Calculated properties

We ran r2SCAN on the (10-11) surface of HfAuGa in P-6m2 (ending in half a plane of Au over Ga) and found that its work function is 4.1 eV.